Simulation summary

Crystal  System  Method  Remark  Result
Gd- and Nb-codoped o-ZrO2 (Pca2₁), Gd at 6.25% and Nb at 6.25% of the cation sublattice  unstressed, one Zr28Gd2Nb2O64 SQS, uniform polarization inversion, SA-type oxygen displacement across the cation planes, Pbcm structure on the path  PBEsol  the same calculation in r2SCAN+rVV10 missed its lab check; real films switch at far lower fields  intrinsic coercive field from the path's steepest slope (forward) 14.2 MV/cm; intrinsic coercive field from the path's steepest slope (backward) 14.2 MV/cm
hydroxylated monoclinic HfO2 (-111) facet with 2.3 terminal OH and 2.3 μ-OH groups per nm²  Hf atom (in C4H13HfN2O; bonded to O and 2 N, and to 2 O of the surface) of the adsorbed product of the step O-Hf(NMe2)3* + H2O → O-Hf(NMe2)2(OH)* + HNMe2 (earlier: Hf(NMe2)4 binds at O-H and loses NMe2 as HNMe2), surface coverage 0.76 nm⁻²  r2SCAN ΔSCF on r2SCAN+rVV10 geometries  not checked against measurements; the product may have lower forms; less sure for a transition metal in a compound  core-level Hf 4f7/2 binding-energy shift (relative to Hf bonded to 4 N in gaseous Hf(NMe2)4) 0.75 eV; initial-state part of the Hf 4f7/2 shift (relative to Hf bonded to 4 N in gaseous Hf(NMe2)4) 1.43 eV; final-state (screening) part of the Hf 4f7/2 shift (relative to Hf bonded to 4 N in gaseous Hf(NMe2)4) -0.68 eV